DFT results

Compound	Space group	System	Functional	Defect formation enthalpy ΔHf [eV]
ScAlNb2O8	#8	V_O⁰ (site 8 of 8), 36 atoms per supercell, pure elements as reference	PBEsol	5.9